compound & symmetry & case & method & remark & result \\
\hline
RuO4 adsorbed on Si(111), with one CH3 on each top Si atom & - & coverage 0.87 per nm², intact & r2SCAN+rVV10 & the gap nearly closes, so it's sensitive to the cell and method; at best metastable, as a reacted form is lower in r2SCAN+rVV10 & shortest nonbonded Ru···H distance between adsorbate Ru and surface H 3.29 Å; largest change in Ru-O bond length on adsorption 0.019 Å \\
splitting of adsorbed SiBr₃Cl into adsorbed SiBr₂Cl and one bromine adatom on the silicon-terminated (210) face of TiSi (axis lengths b < c < a) & - & - & r2SCAN+rVV10//rev-vdW-DF2 & the same calculation in rev-vdW-DF2 missed its lab check; the saddle is mainly another motion than the bond's breaking & activation energy (E_a) relative to the adsorbed reactant state 0.23 eV; E_a,app (from the gas-phase reactant) -0.52 eV \\
molybdenum monophosphide & No. 187 & substrate-free layer, 1.12 nm thick, parallel to the (101̄0) plane, asymmetric slab of 8 atomic layers, P-terminated top surface, T = 300 K, transport along [0001] & PBEsol on rescaled r2SCAN geometries & not checked against measurements & width-normalized ballistic conductance at ΔE_F = -0.2 eV 9.43 G₀/nm; width-normalized ballistic conductance at ΔE_F = -0.1 eV 8.08 G₀/nm; width-normalized ballistic conductance at ΔE_F = +0.1 eV 8.51 G₀/nm; width-normalized ballistic conductance at ΔE_F = +0.2 eV 7.70 G₀/nm \\
hydroxylated (101) face of α-cristobalite SiO₂ with 4.9 OH nm⁻² present as single silanols & - & band of the O-H stretch of weakly hydrogen-bonded OH bonded to Si (the lower in wavenumber of 2 such; one mode per cell) at the reacting site after the step O-H* + HfBr4 → O-HfBr3* + HBr, cell area 1.6 nm² & PBEsol & such values missed their lab check in r2SCAN+rVV10; the product may have lower forms & harmonic vibrational wavenumber ν̃ 3428 1/cm \\
V_O in a TaN(001)/a-Al₂O₃/TaN(001) stack & - & in amorphous Al₂O₃, 3.9 Å from the outermost electrode layer at interface 1, site with 4 Al nearest neighbours, areal density 8.0×10¹³ cm⁻² & LAK & one site in one model; includes another atom's leaving its site & defect-to-electrode electron transfer (Bader charge analysis) -0.03 \\
ZnO (wurtzite), Be content 50% of cation sites & - & 0 GPa, Zn₂₄Be₂₄O₄₈ quasirandom supercell, single configuration, one polar domain & LDA & not checked against measurements; functionals disagree widely & piezoelectric tensor component e33 0.83 C/m2 \\
amorphous InGaZnO₄ with a low mass density of 5.53 g cm⁻³ & - & O atom (bonded to 2 Ga and 1 Zn; 3.27 Å from the defect) at an O vacancy (charge +2; the missing O was bonded to 1 In, 1 Ga and 2 Zn; nearest metals Ga at 2.4 Å, In at 2.5 Å, Zn at 2.5 Å, Zn at 2.8 Å and Ga at 3.2 Å) & LAK on r2SCAN geometries & such values missed their lab check; a learned potential made the glass & oxygen-17 quadrupolar coupling C_Q 4.32 MHz \\
amorphous In-Ga-Zn-O (In:Ga:Zn = 1:1:2) & - & Zn atom (bonded to 4 O at 1.93 to 2.09 Å), quenched sample no. 2, free of defects & LAK on r2SCAN geometries & such values missed their lab check; a learned potential made the glass; the sign means little, as η is near 1 & ⁶⁷Zn quadrupole coupling constant (C_Q) -15.8 MHz \\
gas-phase dissociative ionization e⁻ + GeCl3(NEt2) → GeCl3⁺ + NEt2 + 2 e⁻ & - & - & PBE0-D3(BJ)//ωB97X-D3(BJ) & not checked against measurements & thermodynamic threshold energy at 0 K 11.41 eV \\
Al₃Ni & No. 62 & hop of a host Al atom into an adjacent Al vacancy, atom leaves the 4c Al site for a 8d Al site 2.78 Å away, moving by (0.16, 0.19, 0.45) in direct coordinates & r2SCAN + a wind-force scattering model & this method missed its lab check; its sign is often wrong in transition metals & electron-wind coefficient K = Z*_wind ρ for current along the jump (negative for a push along the electron flow) -142 uOhm cm; wind effective valence–resistivity product K for current parallel to b (negative for momentum transfer that pushes the atom along the electron flow) -141 uOhm cm; product of resistivity and wind effective charge number, K, current along the c axis (negative if the atom is pushed with the electrons) -117 uOhm cm \\
Bi at the Cu(111)/β-Si₃N₄(0001) coincidence interface & - & one solute per 0.50 nm² of interface, lattice-matched at 9:1 surface cells with a 0° twist, mismatch strain of -0.3% and -0.3% taken up by Si₃N₄ & PBEsol & not checked against measurements; an idealized interface, with no sites tried inside the Si3N4 & impurity segregation energy from substitutional solution in bulk copper, energetically most favourable site (negative if bound) -0.95 eV \\
the gas-phase oxidative addition Rh(MeCp) + NH3 → RhH(MeCp)(NH2) & - & - & transition-state theory with Eckart tunneling on PBE0-D3(BJ)//ωB97X-D3(BJ) & the same calculation in ωB97M-V missed its lab check on rates; needs a change of spin, so may be far slower; may be far slower at low pressure & log10 of the high-pressure rate constant k_∞ (cm³ molecule⁻¹ s⁻¹) on the triplet potential energy surface at T = 100 °C -14.2; log10 of the high-pressure rate constant k_∞ (cm³ molecule⁻¹ s⁻¹) on the triplet potential energy surface at T = 200 °C -14.0; log10 of the high-pressure rate constant k_∞ (cm³ molecule⁻¹ s⁻¹) on the triplet potential energy surface at T = 300 °C -13.8; log10 of the high-pressure rate constant k_∞ (cm³ molecule⁻¹ s⁻¹) on the triplet potential energy surface at T = 400 °C -13.7 \\
4H-SiC & P63mc & O on C's site next to interstitial F, 4H polytype, charge 0, spin 1/2, on the quasi-cubic site of C, about Cs symmetry, nucleus: Si with 4 C at 1.88 to 1.89 Å, 5.0 Å from the atom with the most spin, mean of 2 alike & r2SCAN on HSE06 geometries & - & N↑ − N↓ in the atom's Voronoi cell 0.007 electrons \\
interstitial C at the coincidence interface of tetragonal MoSi2(110) with Ti(0001) & - & A = 0.71 nm² per solute, coincidence lattice of 4:9 surface meshes, azimuthal rotation 0.1°, Ti strained by 2.8% and 2.5% & RPBE & the same calculation in r2SCAN missed its lab check; an idealized interface, with no sites tried inside the Ti; the conductor would break within itself first & Rice-Wang change in work of separation per solute atom, solute on the Ti fracture surface (negative if embrittling) 0.01 eV \\
reactant complex (RC) of Al(CH₃)₃(g) + Si(OOH)(OSiH₃)₃(g) → Al(OOSi(OSiH₃)₃)(CH₃)₂(g) + CH₄(g) & - & singlet; second reactant: a molecular model of a hydroperoxide; surface modeled: silica & ωB97M-V//ωB97X-D3(BJ) & not checked against measurements & H − H(separated reactants) at 298 K -77.8 kJ/mol \\
Hf₀.₅Zr₀.₅O₂:Ge (18.8 cat%) in the monoclinic P21/c phase & - & 0 GPa, Hf₁₃Zr₁₃Ge₆O₆₄ quasirandom supercell, single configuration & r2SCAN+rVV10 & the monoclinic phase is strongly distorted & average Bader charge per Ge atom 2.52 e; average Bader charge per Hf atom 2.72 e; average Bader charge per Zr atom 2.69 e; average Bader charge per O atom -1.34 e \\